Formula & Symmetry & Method & DOS within ~0.4 eV of EF [states/eV per atom] \\
\hline
TiTaGe & P4/nmm & r2SCAN+SOC & 0.582 \\